First-principles data

When one impact of a neutral 75 eV Ar atom on (100)-oriented Si slab with a 2×1 reconstruction and every dimer atom singly terminated by F (incident along the normal, on a line that passes 1.31 Å from Si 2.5 Å below the top and 0.63 Å from Si 3.9 Å below the top, slab at 0 K, at the moment of the greatest force on the projectile) is calculated with r²SCAN molecular dynamics (remark: the slab is thin for this impact; one trajectory, not a mean), the depth of the projectile (below the host's highest atom, negative above it) is 2.82 Å.

When one impact of a neutral 50 eV Ar atom on bare monoclinic HfO2(-111) (incident at 55° from the normal, on a line that passes 1.49 Å from O 0.6 Å below the top and 0.70 Å from Hf 0.9 Å below the top, slab at 0 K, depths below the host's highest atom, negative above it) is calculated with r²SCAN molecular dynamics (remark: one trajectory, not a mean), the depth of the projectile (at 105.8 fs) is -3.40 Å.

When one impact of a neutral 25 eV Ar atom on bare α-quartz SiO2(0001), closed by siloxane bridges (incident along the normal, aimed at a point 0.1 Å from the highest Si atom, on a line that passes 1.57 Å from O at the top and 1.51 Å from O 0.1 Å below the top, slab at 0 K, depths below the host's highest atom, negative above it) is calculated with r²SCAN molecular dynamics (remark: one trajectory, not a mean), the depth of the projectile (at 57.5 fs) is -1.48 Å and the depth of the projectile (at 74 fs) is -2.08 Å.

When one impact of a neutral 25 eV Xe atom on bare Mo(110) slab (incident along the normal, aimed at a point 0.1 Å from the highest Mo atom, on a line that passes 0.10 Å from Mo at the top and 1.47 Å from Mo 2.1 Å below the top, slab at 0 K, depths below the host's highest atom, negative above it) is calculated with r²SCAN molecular dynamics (remark: one trajectory, not a mean), the depth of the projectile (at 84.9 fs) is -1.38 Å, the depth of the projectile (at 128.6 fs) is -1.35 Å, the depth of the projectile (at 211.8 fs) is -1.61 Å, the depth of the projectile (at 294.2 fs) is -2.27 Å, the depth of the projectile (at 358.3 fs) is -3.46 Å and the depth of the projectile (at 407.1 fs) is -4.64 Å.

We ran r²SCAN molecular dynamics on one impact of a neutral 15 eV Ar atom on WSe2 in the monolayer limit (incident along the normal, aimed at a point 0.1 Å from the highest atom, which is Se, on a line that passes 0.10 Å from Se at the top and 1.81 Å from W 1.7 Å below the top, slab at 0 K, depths below the host's highest atom, negative above it) (remark: one trajectory, not a mean) and found that its depth of the projectile (at 1.3 fs) is -3.89 Å, its depth of the projectile (at 8.9 fs) is -3.24 Å, its depth of the projectile (at 16.6 fs) is -2.59 Å, its depth of the projectile (at 25 fs) is -1.95 Å, its depth of the projectile (at 31.4 fs) is -1.62 Å and its depth of the projectile (at 49.9 fs) is -1.80 Å.

When one impact of a neutral 15 eV Ar atom on F-dosed clean W(110), 14.2 F atoms/nm² (incident along the normal, aimed at a point 0.1 Å from the highest atom, which is F, on a line that passes 0.08 Å from F 1.6 Å above the top and 1.37 Å from W at the top, slab at 0 K, depths below the host's highest atom, negative above it) is calculated with r²SCAN molecular dynamics (remark: one trajectory, not a mean), the depth of the projectile (at 1.3 fs) is -4.82 Å, the depth of the projectile (at 8.9 fs) is -4.17 Å, the depth of the projectile (at 16.6 fs) is -3.54 Å, the depth of the projectile (at 24.6 fs) is -2.99 Å, the depth of the projectile (at 26.4 fs) is -2.90 Å and the depth of the projectile (at 57.4 fs) is -2.87 Å.

When one impact of a neutral 50 eV Ar atom on pristine Si0.5Ge0.5(100) in the p(2×2) asymmetric-dimer configuration (incident along the normal, on a line that passes 0.68 Å from Ge 4.4 Å below the top and 1.25 Å from Si 5.8 Å below the top, slab at 0 K, at the moment of the greatest force on the projectile) is calculated with r²SCAN molecular dynamics (remark: the slab is thin for this impact; one trajectory, not a mean), the depth of the projectile (below the host's highest atom, negative above it) is 3.25 Å.

We ran r²SCAN molecular dynamics on one impact of a neutral 25 eV He atom on reconstructed bare β-Si3N4(0001) (incident along the normal, on a line that passes 1.78 Å from N 0.8 Å below the top and 0.46 Å from Si 1.9 Å below the top, slab at 0 K, depths below the host's highest atom, negative above it) (remark: the pseudopotentials make the closest collision's repulsion too low; one trajectory, not a mean) and found that its depth of the projectile (at 0.4 fs) is -1.42 Å, its depth of the projectile (at 2.2 fs) is -0.77 Å, its depth of the projectile (at 4.1 fs) is -0.13 Å, its depth of the projectile (at 6 fs) is 0.51 Å, its depth of the projectile (at 8.4 fs) is 1.18 Å and its depth of the projectile (at 8.9 fs) is 1.26 Å.

We ran r²SCAN molecular dynamics on one impact of a neutral 35 eV Ar atom on single free-standing layer of hexagonal BN (incident along the normal, aimed at a point 0.1 Å from the highest B atom, on a line that passes 0.10 Å from B at the top and 1.38 Å from N at the top, slab at 0 K, depths below the host's highest atom, negative above it) (remark: one trajectory, not a mean) and found that its depth of the projectile (at 65.9 fs) is -0.68 Å, its depth of the projectile (at 107.3 fs) is -1.22 Å and its depth of the projectile (at 134.6 fs) is -1.84 Å.